When Fe5Co2Ni5 (space group C2/m) is calculated with MACE-MPA-0 (machine-learned potential), the atomic volume is 11.4 Å³ per atom.
When Ba3PdPt2Mn3Ga3 (space group Cm) is calculated with r²SCAN, the atomic volume is 24.9 Å³ per atom.
When Ta6RhNi (space group Pm-3) is calculated with PET-OMat-S (machine-learned potential), the atomic volume is 16.8 Å³ per atom.
We ran HSE06 on Sb4SiSe8 (space group F-43m) and found that its atomic volume is 29.2 Å³ per atom.
When CsLiCd3O4 (space group Cm) is calculated with r²SCAN, the atomic volume is 16.0 Å³ per atom.
When Hf6Co4SiGe5 (space group Cm) is calculated with SevenNet-0 (machine-learned potential), the atomic volume is 15.9 Å³ per atom.
When Pt5Ag6 (space group C2/m) is calculated with EAM (force field), the atomic volume is 15.4 Å³ per atom.
When Ca3TaN3 (space group Cmcm) is calculated with HSE06, the atomic volume is 17.1 Å³ per atom.
We ran PET-MAD-S 1.6 (machine-learned potential) on Sr2Zn2HgAl (space group P-6m2) and found that its atomic volume is 26.4 Å³ per atom.
When PdNb2Se6 (space group C2/m) is calculated with r2SCAN+rVV10, the atomic volume is 22.2 Å³ per atom.
When Zn3Ga5 (space group R-3m) is calculated with WC, the atomic volume is 16.7 Å³ per atom.
We ran SevenNet-l3i5 (machine-learned potential) on Y4ScAu5 (space group P4/mmm) and found that its atomic volume is 22.8 Å³ per atom.
We ran r2SCAN+rVV10 on BaCaTi2O6 (space group Pmm2) and found that its atomic volume is 12.1 Å³ per atom.
When NaLi3Ca4Tl4Sn4 (space group P-43m) is calculated with r²SCAN, the atomic volume is 26.0 Å³ per atom.
We ran PBEsol on Hf3Ru2Ga (space group P4/mmm) and found that its atomic volume is 17.0 Å³ per atom.
When HfTi2AlN (space group Cmcm) is calculated with r²SCAN, the atomic volume is 14.8 Å³ per atom.